Within MACE-MPA-0 (machine-learned potential), ordered Zr₀.₄Ti₀.₆N (C2/m) (at 4.5 GPa) is found to have an atomic volume of 10.6 A^3/atom.